We ran r2SCAN meta-GGA on LaScSe3 (Pnma) and found that its density is 5.66 g/cm³, its energy above competing phases is 31 meV/atom and its cohesive energy is 5.26 eV/atom.